{"formula": "NaLaSe₂", "sg": "P3̄m1, trigonal", "xc": "DFT (PBEsol)", "cell volume per atom [Å^3/atom]": 28.5}